Calculated properties

zincblende GaP, silicon replacing gallium, charge +1, atom: P with 1 Si at 2.28 Å and 3 Ga at 2.40 Å, 2.3 Å from the defect; r2SCAN ΔSCF (remark: such values missed their lab check, which had only other elements); ΔE$_B$(P 2p) relative to the perfect crystal 0.70 eV; initial-state term of ΔE$_B$(P 2p) (defective minus perfect crystal) 0.69 eV; ΔE$_B$(P 2p) due to final-state effects (vs. the pristine host) 0.01 eV